According to HSE06 on r2SCAN geometries, a Ga atom (bonded to 4 O; 3.30 Å from the defect) at interstitial H (charge -1; as a hydroxyl; nearest metals Ga at 2.4 Å, Zn at 2.4 Å, Ga at 2.5 Å, Ga at 2.5 Å and In at 2.8 Å) in In-Ga-Zn oxide (amorphous, 1:4:1 metal atomic ratio) (remark: such values missed their lab check; a learned potential made the glass; metals trap two of the electrons, and in HSE06 such forms are almost never as stable as charge +1) has a NQCC C_Q for Ga-71 of -13.2 MHz.